Computed values

Crystal	Space group	Case	Functional	Remark	m<sub>e</sub>* [m_e]
Mg<sub>4</sub>ZnS<sub>4</sub>Se	R3m	-	DFT (r2SCAN)	-	0.22
In<sub>2</sub>Al<sub>2</sub>P<sub>3</sub>Sb	Cm	-	DFT-PBEsol	-	0.13
Li<sub>2</sub>RaGeSe<sub>4</sub>	I-42m	-0.8% uniaxial strain along [100]	DFT (r2SCAN)	-	0.42
chalcopyrite CdSiAs<sub>2</sub>	I-42d	-2.25% biaxial strain in the (100) plane	DFT (r2SCAN)	-	0.09
C6H2Cl4	P21/c	-	rVV10	-	2.03
CdZn<sub>4</sub>S<sub>2</sub>Se<sub>3</sub>	R3m	-1.2% biaxial strain in the (0001) plane	DFT-PBEsol	-	0.11
B<sub>2</sub>S<sub>2</sub>O<sub>9</sub>	C2	+0.5% biaxial strain in the (001) plane	DFT (LDA)	-	1.02
Tl<sub>2</sub>PbMo<sub>2</sub>O<sub>8</sub>	R-3m	-	OFR2	doubtful	1.77